r²SCAN gives a fluorine-on-carbon substitution next to a nitrogen-on-carbon substitution in 4H-SiC (remark: F_C–N_C(+4) may not be converged) a metastable transition level above valence band (+4/+3) of 0.37 eV. r2SCAN with HSE06 band edges predicts that Co on Ta's site in Sr2InTaO6 (C2/m) has a unpaired electrons (charge +3) of 5, a unpaired electrons (charge +2) of 4, a unpaired electrons (charge +1) of 3, a unpaired electrons (charge 0) of 2, a unpaired electrons (charge -1) of 1 and a unpaired electrons (charge -3) of 3. r²SCAN gives a (001) slab of Mg2CrRh5B2 (P4/mbm, #127) (top layer a half layer of Mg2CrB2, then 5 Rh) a surface energy of 2.46 J/m². r²SCAN gives a (001) slab of SrGa2(P2O7)2 (P-1, #2) (top layer a half layer of SrGa, then O, from the bulk band edges) an ionization potential of 6.02 eV. HSE06 gives hydrogen at an interstitial site in CuGa2AsSe2 (I-4m2, #119) a transition level above valence band (+1/0) of 0.89 eV and a transition level below conduction band (+1/0) of 0.00 eV. r2SCAN+U predicts that a (021) slab of SrNiRuO6 (C2, #5) (top layer 2 O, then Ru, from the bulk band edges) has an ionization potential of 5.68 eV. HSE06 predicts that the (110) surface of ZnBeTe2 (I-42d) (ending in Te over ZnBe, from the bulk band edges) has an electron affinity of 2.88 eV. r²SCAN predicts that a (110) slab of Ni2HfGa (Fm-3m, #225) (top layer Ni2HfGa, then Ni2HfGa) has a surface energy of 1.80 J/m². r²SCAN predicts that a (114) slab of GdBi2O4Cl (P4/mmm, #123) (top layer BiO2, then GdCl) has a surface energy of 0.79 J/m². r2SCAN+rVV10 with HSE06 band edges predicts that Sn on Sb's site in příbramite (CuSbSe2) (Pnma) (in the growth that favours it most) has a formation energy with Fermi level in mid gap of 0.28 eV. r2SCAN+rVV10 gives the (111) surface of BaSe2 (C2/c) (ending in Se over Ba, Se and Se) a filled surface states above valence top of 0.23 eV, an empty surface states below conduction bottom of 0.10 eV and a tensile surface stress averaged over directions of 0.6 N/m. r²SCAN gives a (0001) slab of HfMn6Sn6 (P6/mmm, #191) (top layer a half layer of Sn, then Sn) an outer atoms move out from slab middle (Sn) of 0.05 Å.